Simulation summary

Crystal, Symmetry, System, Theory, Result
orthorhombic YWB4, Immm, -, r2SCAN meta-GGA, enthalpy of formation -0.41 eV/atom
hexagonal CaGa2P2, P63/mmc, start: r²SCAN, GW (G₀W₀@r2SCAN), calculated energy gap 1.01 eV
Sc11Ga20TcO48, F222, -, HSE06 hybrid DFT, calculated energy gap 3.14 eV
orthorhombic Hf3C2, Fddd, -, r2SCAN+rVV10, net spin moment 0.00 μB/atom
(10-10) hexagonal ReOs3 surface, P63/mmc, -, r2SCAN meta-GGA, work function Φ 4.89 eV
FePdSb6, C2/m, "(100) surface, no spin", r2SCAN meta-GGA, surface energy γ 0.82 J m⁻²
Ta3O6N, Cm, -, G₀W₀@r2SCAN (with r2SCAN's spin-orbit coupling added), "calculated min. direct gap (G0W0, incl. SOC) 3.96 eV; calculated G₀W₀+SOC gap difference Eg(direct) − Eg(fundamental) 0.39 eV"
(10-11) rhombohedral Rb8Ta6O19 surface, R-3, -, r2SCAN meta-GGA, surface energy γ 0.22 J m⁻²
monoclinic Zr5TaN6, C2/m, -, r2SCAN meta-GGA, mean atomic volume 11.8 Å³ per atom
monoclinic Y2W2O7, C2/m, -, r2SCAN+U, mean atomic volume 12.4 Å³ per atom
vivianite-type Ni3(PO4)2·8H2O, -, -, r2SCAN+U+rVV10, energy of exfoliation 54.5 meV/Å²
orthorhombic Mo7(AsF6)F42, Immm, -, HSE06+D3, "calculated smallest direct band-gap energy Eg,dir 1.17 eV; density 2.77 g cm⁻³; energy above the convex hull of competing phases 46 meV atom⁻¹"